{"formula": "rhombohedral ordered Sn0.125Si0.875", "sg": "R-3m, rhombohedral", "xc": "PBEsol", "electronic density of states near the Fermi level (within about 0.4 eV) [states/eV per atom]": 0.176}
{"formula": "monoclinic In5Sn2", "sg": "C2/m, monoclinic", "case": "+1% strain applied along the [100] axis", "xc": "PBEsol", "volume per atom [A^3/atom]": 25.7}
{"formula": "Nb11Mo", "sg": "Immm", "xc": "PET-MAD-S 1.6 (machine-learned potential)", "formation energy [eV/atom]": -0.02}
{"formula": "trigonal CsRbZn2SbP", "sg": "P-3m1, trigonal", "xc": "AM05", "calculated E_g [eV]": 0.00}
{"formula": "trigonal Ba3HfTiMnO9", "sg": "P3m1, trigonal", "xc": "mTASK", "magnetic moment [μ_B/atom]": 0.20}
{"formula": "monoclinic CuAuIn3", "sg": "P2/m, monoclinic", "xc": "r2SCAN", "volumetric mass density [g/cm3]": 9.405, "mean nearest-neighbour distance [Å]": 2.749, "lattice parameter a [Å]": 6.082, "cell length b [Å]": 4.477, "unit-cell parameter c [Å]": 7.855, "β angle of the conventional unit cell [degrees]": 92.75}
{"formula": "orthorhombic ordered Sc0.625Ga0.375N", "sg": "Cmm2, orthorhombic", "xc": "PET-OMat-S (machine-learned potential)", "θ_D from the mean sound velocity [K]": 682.2}
{"formula": "MgNi5", "sg": "Cmmm", "xc": "HSE06", "calculated E_g [eV]": 0.00}
{"formula": "orthorhombic ordered Mg0.5Cd0.5O", "sg": "Pmmn, orthorhombic", "xc": "r2SCAN", "CBM effective mass [m_0]": 0.25}
{"formula": "cubic tricobalt tetraselenide", "xc": "PET-OMat-S (machine-learned potential)", "longitudinal sound velocity v_l (polycrystalline) [km/s]": 4.673, "speed of sound (shear waves, polycrystal) [km/s]": 2.314, "θ_D from the mean sound velocity [K]": 300.5}
{"formula": "SnS", "case": "sheet, on the lattice of SnSe", "xc": "LDA", "E_vac − E_VBM [eV]": 5.12}
{"formula": "monoclinic nickel(II) pyrovanadate", "sg": "C2/c, monoclinic", "xc": "EV93", "remark": "not the ground state", "magnetic moment [μ_B/atom]": 0.36}
{"formula": "rhombohedral MgAl2Se4", "sg": "R-3m, rhombohedral", "xc": "HSE06+D3(BJ)", "remark": "doubtful: it includes the strain energy of another functional's geometry", "formation energy [eV/atom]": -1.10}
{"formula": "monoclinic C12Cl8N4S2", "sg": "C2/m, monoclinic", "xc": "rVV10", "volume per atom [A^3/atom]": 16.4}
{"formula": "hexagonal Zr6GeSb2", "sg": "P-62c, hexagonal", "xc": "AM05", "electronic density of states near the Fermi level (within about 0.4 eV) [states/eV per atom]": 0.625}
{"formula": "NaCrS2", "sg": "P-3m1", "xc": "r2SCAN", "bulk modulus B_0 [GPa]": 66}
{"formula": "ZrNbSe4", "sg": "P2/m", "case": "+3% uniaxial strain along [001]", "xc": "HSE06", "electronic density of states near the Fermi level (within about 0.2 eV) [states/eV per atom]": 0.298}
{"formula": "orthorhombic ordered Sn0.2Ge0.8Se", "sg": "Immm, orthorhombic", "xc": "r2SCAN", "lattice parameter a [Å]": 4.023, "cell length b [Å]": 5.710, "unit-cell parameter c [Å]": 20.22, "volumetric mass density [g/cm3]": 5.750, "mean nearest-neighbour distance [Å]": 2.790}
{"formula": "rhombohedral In4Al3P4As3", "sg": "R3m, rhombohedral", "xc": "HSE06", "calculated E_g [eV]": 1.57}
{"formula": "trigonal ordered WSe1.5Te0.5", "sg": "P3m1, trigonal", "xc": "rev-vdW-DF2", "formation energy [eV/atom]": -0.40}
{"formula": "orthorhombic PtNi7B4", "sg": "Cmm2, orthorhombic", "xc": "PET-OMat-S (machine-learned potential)", "formation energy [eV/atom]": -0.24}
{"formula": "rhombohedral HfCr3C2N2", "sg": "R-3m, rhombohedral", "xc": "PBEsol+SOC", "remark": "not the ground state", "electronic density of states near the Fermi level (within about 0.2 eV) [states/eV per atom]": 0.847, "largest local magnetic moment (spin contribution) [μB]": 2.285, "maximum absolute local orbital moment [μB]": 0.034}
{"formula": "tetragonal Rb2NaNbO4", "sg": "I-42m, tetragonal", "xc": "HSE06", "volume per atom [A^3/atom]": 21.2}
{"formula": "double perovskite strontium aluminum tantalate", "case": "+1% strain applied along the [110] axis", "xc": "PBEsol", "threshold energy for strong absorption (10 per micrometer) [eV]": 4.406, "reflectivity at 589 nm [%]": 13.79, "589 nm refractive index": 2.182, "extinction coefficient at 589 nm": 0.000, "193 nm refractive index": 2.007, "extinction coefficient at 193 nm": 0.573}